short-circuited Rh(111)/Hf0.5Zr0.5O2(111)/Rh(111) capacitor with the film in the ferroelectric Pca2_1 phase, 6 cation planes thick, ordered alloy, fcc Rh strained to fit the film, abrupt single-domain model, polarization counted from cubic fluorite, with 1/2 O removed for each outermost cation at its top interface, polarized toward the top interface, at the interface that the polarization points away from; r2SCAN+rVV10 (remark: not checked against measurements); surface density of contacts between the film's O and the electrode's Rh 11.0 per nm²; d_min(O_film–Rh_electrode) 1.98 angstrom; average O–Rh contact length (O in the film, Rh in the electrode) 2.19 angstrom; surface density of contacts between the film's Zr and the electrode's Rh 17.7 per nm²; d_min(Zr_film–Rh_electrode) 2.90 angstrom; average Zr–Rh contact length (Zr in the film, Rh in the electrode) 3.44 angstrom
bare hexagonal La2O3(0001), C atom (bonded to 3 H and C) of intact adsorbed acetic acid, coverage 0.83 per nm²; PBEsol ΔSCF on r2SCAN+rVV10 geometries (remark: its lab check passed, but had no case like this; at best metastable, as a reacted form is lower; a little less sure, as it converged slowly); C 1s BE (vs. E_vac of the adsorbate-free surface, one-point calibration to experiment) 289.31 eV
amorphous Ga-Zn oxide (Ga:Zn = 1:2), Zn atom (bonded to 4 O; 3.30 Å from the defect) at an O vacancy holding one H (charge +1; as H on metal; the missing O was bonded to 2 Ga and 1 Zn; nearest metals Ga at 2.1 Å, Zn at 2.3 Å, Ga at 2.4 Å, Ga at 3.0 Å and Zn at 3.2 Å); DFT-r2SCAN (remark: such values missed their lab check; a learned potential made the glass; includes a lasting rearrangement of the glass; the sign means little, as η is near 1); nuclear quadrupole coupling constant C_Q of ⁶⁷Zn 18.0 MHz; ηQ 0.96
pristine AlN(10-10), surface Al atom (bonded to 3 N, and to N of the adsorbate; 0.1 Å above the adsorbate-free surface's top heavy atom; one of 2 alike) beside intact adsorbed Hf(NMe2)4, coverage 0.59 × 10¹⁴ cm⁻²; r2SCAN ΔSCF on r2SCAN+rVV10 geometries (remark: its lab check passed, but had no case like this; partly dissociated, with a bond stretched by over 18%; its calibration, in a metal, may not carry over); Al 2p3/2 BE (vs. E_vac of the adsorbate-free surface, one-point calibration to experiment) 77.40 eV
BH3 adsorbed on a (211) rhodium surface already carrying 1.7 acetylacetonate groups per square nanometer, 1.78 nm² cell, acac: acetylacetonate; RPBE//rev-vdW-DF2 (remark: the same calculation in rev-vdW-DF2 missed its lab check on clean surfaces); energy of adsorption (negative = exothermic) -2.07 eV
NH2 adsorbed on Mo(321) precovered with 1.8 acac per nm², 1.67 nm² cell, acac: acetylacetonate; optB88-vdW//rev-vdW-DF2 (remark: the same calculation in rev-vdW-DF2 missed its lab check on clean surfaces; the layer has a lower arrangement that the search missed; the clean surface's cell may differ in width); change in adsorbate binding energy from the clean surface (positive = weakened, negative = strengthened) 0.05 eV
aqueous cleavage of the Al-O bond of Al(OH)2(H2O)-OSi(OH)3 (a cluster model of a silicate of Al) by water (helped by NH3), 3 additional explicit water molecules, 1 M etchant, hydrolysis; ωB97M-V/C-PCM//B3LYP-D4 (remark: this method missed its lab check; includes the metal's uptake of water; the metal may hold too few waters; forms with a further bridge, which can be much lower, were left out); transition-state Gibbs energy measured from the separated reactants, for breaking of the Al-O bond and transfer of H, 25 °C 25.0 kJ/mol
interstitial H in amorphous In2O3 (in cells of 150 atoms), charge +1 (hydroxyl), O–In bond lengths 2.18, 2.36 and 2.38 Å, H to next O 1.55 Å; DFT-r2SCAN (remark: a learned potential made the glass; this method's wavenumbers just missed their lab check); harmonic O-H stretching frequency 2928 cm^-1; d_O-H 1.002 angstrom; Bader charge of the hydrogen atom 0.61 e
amorphous ternary oxide containing gallium and zinc in a mole ratio of 5 to 1, Ga atom (with a share of the trapped electrons; neighbours O at 1.90, 1.90 and 1.96 Å; nearest metal Ga at 2.64 Å; 1.52 Å from the defect) at an O vacancy (charge 0; the missing O was bonded to 3 Ga; nearest metals Ga at 1.5 Å, Ga at 1.8 Å, Ga at 2.4 Å, Zn at 3.2 Å and Ga at 3.5 Å); DFT-r2SCAN (remark: such values missed their lab check; a learned potential made the glass); ⁷¹Ga quadrupolar coupling constant C_Q -23.4 MHz; ηQ 0.45
reaction Ir(acac)3* + O* → Ir(CH3C(O)CC(CH3)O)(acac)2* + OH* on Ir(211) precovered with 5.5 O per nm², 1.82 nm² cell, acac: acetylacetonate; rev-vdW-DF2 (remark: this method missed its lab check on clean surfaces' barriers; the layer rearranges into a higher form than its reference, and a lower one may exist; the search may have missed a lower arrangement of the layer); reaction barrier referenced to the separately adsorbed reactants 0.98 eV
amorphous InGaZnO_x (In/Ga/Zn molar ratio 2/1/1), O atom (bonded to 2 In and 1 Ga; to 3 In and 1 Ga without the defect; 2.74 Å from the defect) at an O vacancy holding one H (charge -1; as H on metal; the missing O was bonded to 3 In and 1 Zn; nearest metals In at 1.8 Å, In at 2.1 Å, Zn at 2.2 Å, In at 2.3 Å and Ga at 3.2 Å); DFT-r2SCAN (remark: not checked against measurements; a learned potential made the glass; it may ionize in a larger cell; metals trap two of the electrons, and in HSE06 such forms are almost never as stable as charge +1; without the cell's charged background, about 0.2 eV higher per unit of positive charge; with the core hole its sign may differ); O 1s binding energy shift without final-state effects, relative to the O average in the defect-free film -0.81 eV; initial-state chemical shift of the O 1s XPS binding energy from the same atom's defect-free value -0.18 eV
hydroxylated (-111) facet of m-HfO2 bearing 2.3 terminal and 2.3 bridging OH groups plus 2.3 adsorbed H2O per nm², C atom (bonded to 3 H and O) of intact adsorbed MeOH, coverage 0.76 × 10¹⁴ cm⁻²; r2SCAN+rVV10; C–H bond length 1.09 angstrom; C–O bond length 1.43 angstrom; perpendicular height above the outermost heavy atom of the adsorbate-free substrate 1.5 angstrom